- Au5Cu3 [P4/mmm], (110) surface, 10.0 Å film: EAM (force field) surface energy per unit area 1.24 J/m2
- AlB2-type ScB2 [P6/mmm], (10-11) surface, 12.8 Å film: DFT (r2SCAN) surface energy per unit area 2.44 J/m2
- La2Y3 (0001) [R-3m], 14.5 Å thick: hybrid DFT (HSE06) (remark: doubtful: it includes the strain energy of another functional's geometry) surface energy per unit area 1.06 J/m2
- TiCu2Al [Fm-3m], (110) surface, 8.4 Å film: DFT (r2SCAN) surface energy per unit area 1.95 J/m2
- Sr2AgO2Br (11-20) [R-3m], 4.0 Å thick: PET-OMat-S (machine-learned potential) surface energy per unit area 0.50 J/m2
- Ag2Cu3 (10-11) [R-3m], 4.7 Å thick: EAM (force field) surface energy per unit area 1.12 J/m2
- LaZrTe3 (001) [C2/m], 9.4 Å thick: DFT (PBEsol) surface energy per unit area 0.34 J/m2
- Ti6CoCu (100) [I4/mmm], 8.4 Å thick: DFT (r2SCAN) surface energy per unit area 1.91 J/m2